First-principles data

Crystal  Method  Remark  Result
iron(110) bonded to alumina(01−12) (corundum type)  r2SCAN+rVV10  -  interfacial distance 2.04 Å
F-43m CuI(110) on R-3m RbNdSe2(10-14)  r2SCAN+rVV10 with HSE06 band edges  4f levels left out  valence band offset E$_{v}$(film) − E$_{v}$(substrate) 1.03 eV; conduction band offset E$_{c}$(film) − E$_{c}$(substrate) 1.08 eV
Pm-3m cesium chloride (110)/Pnma cesium lead bromide (010) interface, fit 2  r2SCAN+rVV10  -  interfacial work of separation 0.307 J m⁻²; closest atomic contact across the interface 2.91 Å; interface dipole potential -1.29 eV
F-43m copper(I) chloride (110)/F-43m aluminum phosphide (110) interface  r2SCAN+rVV10 with HSE06 band edges  -  valence band offset E$_{v}$(film) − E$_{v}$(substrate) 0.0124 eV; conduction band offset E$_{c}$(film) − E$_{c}$(substrate) 0.111 eV